Task: estimate the r2SCAN+D4 result for tetragonal As1 Bi3 Mg4 Rb4 (space group I4mm) (remark: doubtful: it includes the strain energy of another functional's geometry).
Answer: formation energy -0.7 eV per atom